Computed values

We ran PBEsol+D3(BJ) on PbHg2ZnSe4 (space group Pm) and found that its calculated lowest direct band-gap energy E_dir is 0.757 eV.
When LiYC (space group F-43m) is calculated with DD-RSH-CAM, the calculated lowest direct band-gap energy E_dir is 1.357 eV.
When Zn4HgSeTe4 (space group I-4) is calculated with B3LYP, the calculated lowest direct band-gap energy E_dir is 1.823 eV.
We ran BEEF-vdW on CaGe3S4 (space group Pm) (-1.2% biaxial strain in the (010) plane) and found that its calculated lowest direct band-gap energy E_dir is 0.876 eV.